{"compound": "(0001)-oriented α-quartz (SiO2) with 9.7 × 10¹⁴ geminal surface hydroxyls per cm²", "system": "etch step (*O)2SiF2 + COF2(g) → (*O)SiF3 + *OCOF (COF2 breaking the Si-O back bond), 1.44 nm² cell", "method": "r2SCAN+rVV10", "remark": "this method missed its lab check on barriers", "intrinsic activation barrier (referenced to the adsorbed reactants) [eV]": 2.53, "E_TS (relative to separated reactants) [eV]": 2.08, "back-reaction barrier [eV]": 1.55, "overall forward barrier (maximum energy rise between any two states in reaction order) [eV]": 2.53}
{"compound": "the aqueous cleavage of the Si-O bond of Si(OSiH3)2(CH3)-OSiH3 (a cluster model of a low-k organosilicate) by H3PO4", "system": "3 further explicit waters, etchant at 1 mol/L, an alternative to the lowest path found, direct path with no adduct", "method": "LC-ωPBE-D3(BJ)/SMD//B3LYP-D4", "remark": "this method missed its lab check", "free energy of activation ΔG_act (25 °C, max. rise from reactants or any prior minimum) [kJ mol⁻¹]": 92.5}
{"compound": "beta-Si3N4", "system": "C_i, charge +4, Cs symmetry, local vibrational mode: the highest of 2, mainly a stretch of N-C", "method": "r2SCAN", "harmonic isotope shift ν(¹³C) − ν(¹²C) for substitution of the defect C atom [cm^-1]": -37.3, "harmonic wavenumber shift Δν for ¹⁵N-for-¹⁴N substitution at one nitrogen atom 1.33 Å from the defect's carbon [cm^-1]": -11.9}
{"compound": "InGaZnO4 (amorphous)", "system": "Zn atom (bonded to 5 O; 3.49 Å from the defect) at an O vacancy (charge 0; the missing O was bonded to 1 In, 2 Ga and 1 Zn; nearest metals In at 1.6 Å, Zn at 2.0 Å, Ga at 2.3 Å, Ga at 2.5 Å and Ga at 2.8 Å)", "method": "HSE06 on r2SCAN geometries", "remark": "such values missed their lab check; a learned potential made the glass", "C_Q(⁶⁷Zn) [MHz]": -17.9}
{"compound": "the gas-phase dissociative electron attachment e⁻ + SiH2F2 → SiHF2⁻ + H", "method": "r2SCAN-D4//ωB97X-D3(BJ)", "remark": "not checked against measurements", "E_th (thermochemical, 0 K) [eV]": 2.36}
{"compound": "breaking of the germanium–germanium bond in Ge(SiH3)2(OH)-GeH3 (a molecular model of SiGe) by the F⁻ ion in water", "system": "3 further explicit waters, etchant at 1 mol/L, direct path with no adduct", "method": "ωB97M-V/SMD//B3LYP-D4", "remark": "this method missed its lab check", "reactant-complex free energy at 25 °C, referenced to the free reactants [kJ mol⁻¹]": 26.6, "ΔG of the intermediate vs. separated reactants (bond broken, new group bound to the center, 25 °C) [kJ mol⁻¹]": 109.1, "G(TS2) − G(separated reactants) for H transfer at 25 °C [kJ mol⁻¹]": 131.3, "Gibbs energy ΔG of the post-reactive complex relative to the reactants at infinite separation (25 °C) [kJ mol⁻¹]": 36.4}
{"compound": "first intermediate on the reaction path for Si–O cleavage by HF2⁻(aq) in SiO2 modeled as the SiF3-OSiH3 cluster", "system": "3 further explicit waters, etchant at 1 mol/L, associative path; at this point: adduct", "method": "B3LYP-D4/C-PCM", "Si(central)–O(leaving) bond length [Å]": 1.659}
{"compound": "the reaction BHF* → BF* + H* on W(110)", "method": "rev-vdW-DF2", "B–H distance in the transition state, breaking bond [Å]": 1.57, "magnitude of the imaginary frequency at the transition state in the rigid-slab approximation [cm^-1]": 201, "net Bader charge of the adsorbate at the transition state [e]": -0.72, "zero-point energy correction to the forward activation energy [eV]": -0.07}
{"compound": "diamond cubic Si", "space_group": "Fd-3m", "system": "B on Si's site next to interstitial Ni, in its lowest form at each charge", "method": "HSE06", "defect level E(0/-1) − E_v, hydrostatic strain with ΔV/V₀ = -1.5% [eV]": 0.519, "defect level E(0/-1) − E_v, hydrostatic strain with ΔV/V₀ = +1.5% [eV]": 0.568, "(0/-1) transition level above the valence band maximum under -2% biaxial (001) in-plane strain, for the lowest-energy orientation [eV]": 0.447, "CTL (0/-1) from the valence band edge at -1% strain, [110] uniaxial loading, most favourable orientation [eV]": 0.470, "CTL (0/-1) from the valence band edge at +1% strain, [110] uniaxial loading, most favourable orientation [eV]": 0.531}
{"compound": "monoclinic HfO2", "space_group": "P21/c", "system": "interstitial N next to interstitial N, charge -2, at a 3-fold site of O, C1 symmetry, atom: one of the defect's two N, with 1 N and 3 Hf as neighbours", "method": "r2SCAN", "single-atom spring constant k_max along the stiffest direction with all other atoms clamped [eV/Å²]": 67.2, "self-force constant along the middle principal axis with the rest of the lattice frozen [eV/Å²]": 23.6, "lowest eigenvalue of the single-atom Hessian (all other atoms frozen) [eV/Å²]": 12.6}
{"compound": "the reaction WCl6(g) + 5 SiH2Cl2(g) → WSi2(s) + 3 SiCl2(g) + 10 HCl(g)", "method": "ωB97M(2) with measured sublimation enthalpies and rev-vdW-DF2's formation energy of the solid", "remark": "the same calculation in ωB97M-V missed its lab check", "reaction enthalpy at 298 K [eV]": 6.65}
{"compound": "Cu", "space_group": "Fm-3m, no. 225", "system": "cleavage fracture on a (111) plane decorated with Be_Cu substitutional defects, 4.52 Be per nm² or 1 per 4 primitive cells of the plane, neutral cell, cut between atomic planes 2.06 Å apart", "method": "r2SCAN", "remark": "this method missed its lab check", "segregation energy per Be atom from the bulk to the relaxed fracture surface (negative for an embrittler) [eV]": 0.11, "relative change in relaxed work of separation with respect to the pure crystal [%]": 2.4}
{"compound": "La(Zr) substitutional point defect at the 180° domain wall with (100) wall plane in FE orthorhombic Pca2_1 ZrO2", "system": "with the tetragonal pattern kept and the polar layers in register, charge -1, defect at (0, 0, 0) of the non-polar parent's cell, one defect per 51 Å² of wall, wall moving with oxygen staying in its cation tetrahedron", "method": "HSE06 on r2SCAN+rVV10 geometries", "remark": "not checked against measurements; the wall slides freely from some places; the fixed cell favours places midway through a step; depends on the cell's width; uncorrected for its images' field, which can attract the wall", "overall migration barrier of the domain wall past the defect in the easier direction [eV]": 0.365, "overall energy barrier for the domain wall to pass the defect, harder direction [eV]": 0.370}
{"compound": "Al(CH3)2Cp adsorbed on Al-terminated γ-TiAl(110)", "method": "rev-vdW-DF2", "remark": "this method missed its lab check on binding energies; some starts fell apart, so it may be short-lived", "G_ads (harmonic), 10 Pa, 200 °C [eV]": 0.35, "G_ads (harmonic), 10 Pa, 300 °C [eV]": 0.66, "G_ads (harmonic), 10 Pa, 400 °C [eV]": 0.95}
{"compound": "Al substituting for Co at the Σ3 (112)[1-10] symmetric tilt grain boundary in fluorite CoSi2", "system": "0.96 solute atoms per nm²", "method": "r2SCAN", "minimum Al-Co internuclear distance [Å]": 2.32, "minimum Al-Si internuclear distance [Å]": 2.47, "Bader partial charge on the Al solute [e]": 1.94, "dilation normal to the GB plane relative to the clean GB [Å]": 0.06}
{"compound": "SiClI2(a) → SiClI(a) + I(a) on the Si-terminated (111) face of NiSi2", "method": "r2SCAN+rVV10//rev-vdW-DF2", "remark": "not checked against measurements", "reaction energy at infinite separation of the adsorbed species [eV]": -0.04}